Calculated properties

At the HSE06 on r2SCAN+rVV10 geometries level, a freestanding (110)-oriented ZrO₂ thin film 8 cation layers thick, cut from the ferroelectric orthorhombic Pca2_1 phase (polar axis along c, each face with 1 × (2 N substituted for 3 O) per 37 Å² surface cell) (remark: not checked against measurements; the k-mesh can miss a band edge) shows a χ (bulk CBM, two-surface average) of 1.08 eV. At the DFT-r2SCAN level, the P_{O} defect in rock-salt magnesia (M_tot = 2 μ_B at q = +1, M_tot = 1 μ_B at q = 0) (remark: the carrier changes its orbital on the way; from an extrapolated curve; such barriers missed their lab check, and real ones can be far lower) shows a classical electron capture barrier at charge +1 from the configuration coordinate diagram of 2.47 eV and a classical activation energy for hole capture at charge 0, from the CC diagram of 0.09 eV. At the CCSD(T)//ωB97X-D3(BJ) level, gas-phase negative ion formation via e⁻ + WClBr₃ → WBr₃ + Cl⁻ (remark: not checked against measurements) shows an E_th (thermochemical, 0 K) of 0.27 eV. According to r2SCAN+rVV10//rev-vdW-DF2, the reaction Ru(EtCp)(dmpd)* → Ru(dmpd)* + (EtCp)* on Ru(0001) (dmpd: 2,4-dimethylpentadienyl) (remark: the same calculation in rev-vdW-DF2 missed its lab check; an adsorbed state has a lower form, perhaps behind a barrier; a lower path, on which other bonds change too, may exist; DFT didn't follow the whole path; the saddle is mainly another motion than the bond's breaking) has an activation barrier relative to the adsorbed reactant of 0.99 eV.